First-principles data

According to r²SCAN+rVV10, the reaction Ru(chd)(CO)3 → C9H7O3Ru* + H* (by C-H scission; Ru(chd)(CO)3 = tricarbonyl(1,3-cyclohexadiene)ruthenium) on disordered RuO2 layer on Ru(0001), with 3.8 OH per nm² (a model of ruthenium's native oxide) (1.57 nm² cell) (remark: one patch of a glass that a learned potential made) has a d$_{TS}$(H–O) of the bond formed in the reaction of 1.29 Å, a C–H separation at the saddle point for the bond that breaks of 1.33 Å and a lower limit of the transition-state imaginary frequency of 1573 cm⁻¹.
According to r²SCAN+rVV10, the reaction O-H* + Hf(OtBu)4 → O-Hf(OtBu)3* + tBuOH (Hf(OtBu)4 = tetrakis(tert-butoxo)hafnium) on non-crystalline InGaZnO$_{4}$ with 6.9 surface OH groups per square nanometer (2.33 nm² cell) (remark: one patch of a glass that a learned potential made; the slab has a lower form) has a d$_{TS}$(H–O) of the bond formed in the reaction of 1.15 Å, a d$_{TS}$(Hf–O) of the bond formed in the reaction of 2.05 Å, an O–H separation at the saddle point for the bond that breaks of 1.28 Å, a Hf–O separation at the saddle point for the bond that breaks of 2.16 Å, a lower limit of the transition-state imaginary frequency of 449 cm⁻¹ and a ΔE$_{ZPE}$ of the transition state with respect to the isolated reactants of 0.03 eV.
At the r²SCAN+rVV10 level, the reaction Co(CO)2* + H2 → CoH(CO)2* + H* (with that H on an atom that held the fragment) on methylated amorphous SiO2 (a model of SiOCH), with 2.8 Si-CH3 and 1.4 OH per nm², carrying the product of O-H* + CoCp(CO)2 → O-Co(CO)2* + CpH (1.45 nm² cell) (remark: one patch of a glass that a learned potential made; the slab may have a lower form) shows a d$_{TS}$(H–O) of the bond formed in the reaction of 1.26 Å, a d$_{TS}$(Co–H) of the bond formed in the reaction of 1.60 Å, a H-H distance at the transition state, for a bond that the reaction breaks of 1.03 Å and a lower limit of the transition-state imaginary frequency of 1016 cm⁻¹.
At the r²SCAN+rVV10 level, the reaction C5H9O2* + H2O → tBuCOOH + OH* at a full inhibitor layer of pivalic acid (bound by tBuCOOH → C5H9O2* + ½ H2; 3.8 per nm²) on bare Ru(0001) surface (1.57 nm² cell) shows a d$_{TS}$(H–O) of the bond formed in the reaction of 1.09 Å, an O–H separation at the saddle point for the bond that breaks of 1.32 Å and a lower limit of the transition-state imaginary frequency of 74 cm⁻¹.
At the r²SCAN+rVV10 level, the reaction MoO2Br* + H2 → (MoO2Br·H2)* (with its H-H bond parted) on amorphous WO3 with 4.1 OH per nm² (a model of tungsten's native oxide), carrying the product of O-H* + MoO2Br2 → O-MoO2Br* + HBr (1.46 nm² cell) (remark: one patch of a glass that a learned potential made) shows a H-O distance at the transition state (a bond that the reaction forms, shorter of two) of 1.25 Å, a H-O distance at the transition state (a bond that the reaction forms, longer of two) of 1.32 Å, a H-H distance at the transition state, for a bond that the reaction breaks of 1.05 Å and a lower limit of the transition-state imaginary frequency of 1681 cm⁻¹.
According to r²SCAN+rVV10, the reaction Ru(C6H6)(chd·H)* + H2 → RuH(C6H6)(chd·H)* + H* (with that H on an atom that held the fragment) on amorphous TiO2 with 4.1 OH per nm², carrying the product of O-H* + Ru(C6H6)(chd) → O-Ru(C6H6)(chd·H)* (1.46 nm² cell) (remark: one patch of a glass that a learned potential made) has a d$_{TS}$(H–O) of the bond formed in the reaction of 2.00 Å, a d$_{TS}$(Ru–H) of the bond formed in the reaction of 2.36 Å, a H-H distance at the transition state, for a bond that the reaction breaks of 0.76 Å and a lower limit of the transition-state imaginary frequency of 301 cm⁻¹.
At the r²SCAN+rVV10 level, the reaction C2H5O* + H2O → EtOH + OH* at a full inhibitor layer of ethanol (bound by EtOH → C2H5O* + H*; 5.1 per nm²) on bare TiSi$_{2}$ (C54) (001) (1.57 nm² cell) (remark: the reference surface relaxed to a lower form; the saddle may be that of another motion; the slab has a lower form; the surface rearranged as it relaxed) shows a d$_{TS}$(H–O) of the bond formed in the reaction of 1.77 Å, an O–H separation at the saddle point for the bond that breaks of 0.98 Å, an O–Ti separation at the saddle point for the bond that breaks of 1.85 Å, a lower limit of the transition-state imaginary frequency of 53 cm⁻¹ and a ΔE$_{ZPE}$ of the transition state with respect to the isolated reactants of 0.08 eV.
According to r²SCAN+rVV10, the reaction CHO2* + H2O → HCOOH + OH* at a full inhibitor layer of HCOOH (bound by HCOOH + OH* → CHO2* + H2O; 6.7 per nm²) on amorphous HfO2 with 6.7 OH per nm² (1.19 nm² cell) (remark: an unconfirmed saddle; one patch of a glass that a learned potential made) has a d$_{TS}$(H–O) of the bond formed in the reaction of 1.03 Å, a d$_{TS}$(O–Hf) of the bond formed in the reaction of 2.31 Å, an O–H separation at the saddle point for the bond that breaks of 1.60 Å, a smallest of the 3 scissile oxygen–hafnium bond distances at the transition state of 2.16 Å, a longest of the 3 scissile O–Hf bond lengths in the TS geometry of 4.30 Å and a lower limit of the transition-state imaginary frequency of 77 cm⁻¹.